DFT results

Task: estimate the r2SCAN+rVV10 result for a free-standing rutile (P42/mnm) TiO2(110) slab with 6 cation layers (2×1 cell, bare, 1 La_Ti + 1 H_i per 38 Å² cell, dopants in the second cation layer) (remark: not checked against measurements).
Answer: average effective coordination number (ECN) of lanthanum atoms 6.1, average bond length d_avg at the La site 2.386 angstrom, average atoms-in-molecules (AIM) charge on lanthanum 2.18 e, nearest La–H separation 3.59 angstrom and mean per-bond change in bond vector at large distances from the dopants 0.02 angstrom

Task: estimate the r2SCAN+rVV10 result for a free-standing (111) film of 6 cation layers cut from monoclinic (P21/c) Hf0.5Zr0.5O2 (Hf and Zr in alternate planes, bare, doped with 1 La for Hf and 1 interstitial H per 49 Å² cell, dopants in the outermost cation layer) (remark: not checked against measurements).
Answer: average effective coordination number (ECN) of lanthanum atoms 5.8, average bond length d_avg at the La site 2.431 angstrom, average atoms-in-molecules (AIM) charge on lanthanum 2.18 e, nearest La–H separation 3.14 angstrom and mean per-bond change in bond vector at large distances from the dopants 0.01 angstrom